DFT results

[r²SCAN] amorphous mixed oxide of indium, gallium and zinc in the atomic proportions 2:1:3, O atom (bonded to 1 In and 2 Zn; to 2 In and 2 Zn without the defect; 3.47 Å from the defect) at interstitial H (charge +1; as a hydroxyl; nearest metals Zn at 2.3 Å, Zn at 2.4 Å, Ga at 2.5 Å, In at 2.9 Å and In at 2.9 Å) (remark: not checked against measurements; a learned potential made the glass; without the cell's charged background, about 0.2 eV higher per unit of positive charge; with the core hole its sign may differ): O 1s XPS binding energy shift (initial-state approximation) referenced to the mean of all O sites in the defect-free film = -0.14 eV, O 1s binding energy shift without final-state effects, relative to the same atom in the absence of the defect = -0.08 eV
[HSE06] cubic Cu2O in Pn-3m, Cl_i: closest chlorine–copper distance, charge state 0 = 2.25 Å, closest chlorine–copper distance, charge state -1 = 2.38 Å
[B2GP-PLYP-D3(BJ)//ωB97X-D3(BJ)] the gas-phase ion-pair formation e⁻ + GaH2(OSiMe3) → GaH2⁺ + OSiMe3⁻ + e⁻ (remark: not checked against measurements): minimum energy thermochemically required for the reaction at 0 K = 8.89 eV
[r²SCAN+rVV10 with PBEsol's Born charges and ε∞] anatase TiO2 co-doped with 1 Al substituting for Ti and 1 interstitial H per 16 formula units, most stable configuration found, cell and ions fully relaxed, P1 symmetry, ideal anatase axes (a ≤ b), single-domain response at fixed strain, T = 0 K (remark: this method missed its lab check): b-axis relative permittivity between −1 and +1 MV/cm = 51.5, induced polarization ΔPb at 1 MV/cm (E ∥ b, polarity with the weaker response) = 4.47 μC/cm², stored energy density ∫E dP from 0 to 1 MV/cm along b, on the stiffer side of the P–E curve = 2.23 J/cm³, P_ind along b at 1 MV/cm (softer field polarity) = 4.48 μC/cm², stored energy density at 1 MV/cm along the b axis for the softer field polarity = 2.23 J/cm³
[HSE06 on r²SCAN+rVV10 geometries] free-standing wz-ZnO(0001) (bulk space group P6_3mc, thickness of 2 cation layers), 2×2 supercell, 2 OH⁻ adsorbed on the positive surface and as many H⁺ on the negative surface per 36 Å² cell (remark: not checked against measurements): surface energy per unit area (mean of both faces, relative to the crystal and free H2O at 0 K) = 0.42 J m-2, excess energy over bulk wurtzite (space group P63mc) and isolated H2O at 0 K = 236.2 meV per cation
[CCSD(T)//ωB97X-D3(BJ)] electron-impact fragmentation of MnF4 gas into the cation MnF3⁺ and the atomic anion F⁻ (remark: not checked against measurements; some of this molecule's thresholds have a large triples correction): minimum energy thermochemically required for the reaction at 0 K = 10.83 eV
[scalar-relativistic r²SCAN] an isolated pair of neutral Zr and I atoms, lowest electronic state found, spin-unrestricted (remark: spin-contaminated, so the true ground state's may differ): N↑ − N↓ at 1.8 Å separation = 1, N↑ − N↓ at 2 Å separation = 1, N↑ − N↓ at 2.2 Å separation = 1
[r²SCAN+rVV10] Ru(0001) with an ordered (2×2) adlayer of hcp-site O at θ = 1/4, reaction AlMe3 → AlMe2* + Me* (dissociative adsorption), surface cell area 1.01 nm²: ZPE(product) − ZPE(separated reactants) = 0.02 eV
[r²SCAN+rVV10] wz-AlN with O impurities on 6.25% of anion lattice sites, compensated by vacancies on 2.08% of cation lattice sites, (0001) film at -3% biaxial strain, Al47N45O3 cell, single domain (remark: not checked against measurements): stress-form piezoelectric constant (e33) = 1.00 C/m2, stress-form piezoelectric constant (e31) = -0.79 C/m2, stress-form piezoelectric constant (e15) = -0.53 C/m2, e31,f piezoelectric coefficient of a substrate-clamped film = -1.03 C/m2
[r²SCAN+rVV10] iPrOH adsorbed on Si0.5Ge0.5(100)-(2×1), with one H on each dimer atom, adsorbed without dissociation, 0.82/nm² (remark: one random arrangement of the alloy): Q_Bader(adsorbate), net = -0.03 e, vacuum energy level shift on adsorption = -0.34 eV
[HSE06-D3(BJ)//r²SCAN+rVV10] clean InP(110), reaction AsH3(g) → AsH2* + H* (dissociative adsorption; AsH2 goes to the In atom and H to the P atom) at two top atoms that surface each other across a trough (bare In and bare P), 1.47 nm² cell (remark: its k-points omit Γ, so the gap may be too wide): calculated initial band gap Eg of the thin slab with its surface states = 2.37 eV, pre-reaction HOMO level of the slab relative to E_vac = -5.83 eV, lowest unoccupied eigenvalue of the slab prior to the step (E_vac = 0) = -3.46 eV, calculated band gap of the thin slab at the transition state (surface states included) = 2.32 eV, calculated E_LUMO − E_HOMO of the thin slab with the products on the surface (surface states counted) = 2.28 eV
[r²SCAN] beta-Si3N4, C_Si, q = -2 (remark: such values missed their lab check; the frozen core may make Si's shifts 10 to 20% too large): Si 2p binding energy shift relative to defect-free bulk in the initial-state approximation (single atom 3.4 Å from the defect centre) = -0.87 eV, Si 2p binding energy shift relative to defect-free bulk in the initial-state approximation (single atom 3.7 Å from the defect centre) = -1.96 eV, Si 2p binding energy shift relative to defect-free bulk in the initial-state approximation (single atom 3.9 Å from the defect centre) = -1.90 eV
[r²SCAN on HSE06 geometries] monoclinic ZrO2 in P2_1/c, La_Zr, charge +2, spin 3/2, about C1 symmetry, nucleus: La with 7 O at 2.35 to 2.42 Å, part of the defect, 4.33 Å from the atom with the most spin (remark: a lower, rearranged state exists): ∫(ρ↑ − ρ↓) dV over the atom's Voronoi cell = 0.041 electrons
[r²SCAN] Ag at an Ru site in a-Ru80P20, averaged over sites (remark: this method missed its lab check; a learned potential made the glass; sites were chosen for an easy hop of the host's atom): vacancy-assisted diffusion activation energy measured from the Ru self-diffusion value (difference of migration barriers, less the binding to the vacancy) = -0.78 eV
[r²SCAN] Pt at the Σ3 (112)[1-10] symmetric tilt grain boundary in bcc Mo, substituting on the most compressed Mo site, one solute atom per 0.73 nm² (remark: this method missed its lab check): segregation energy from substitutional solution in bulk molybdenum (negative when the solute is bound) = -0.13 eV
[HSE06 (partly with r²SCAN force constants) + T-matrix and Boltzmann transport] wurtzite AlN in P6_3mc, Gd_Al, defect charge q = 0, n_def = 1 × 10^20 cm^-3, T = 300 K, RTA solution (remark: the same calculation in r2SCAN missed its lab check): cut-off frequency below which phonon modes account for 50% of the lattice heat conduction = 6.9 THz, phonon mean free path at 50% cumulative thermal conductivity = 47 nm